Calculated properties

DFT (r2SCAN) predicts that Pd_i in a-SiCN:H ([H] = 39 at.%) (charge -1, mean over cells' lowest sites) (remark: the glass is a bond-switching model) has a Pd Bader charge of -0.42 e and a N↑ − N↓ of 1 μB.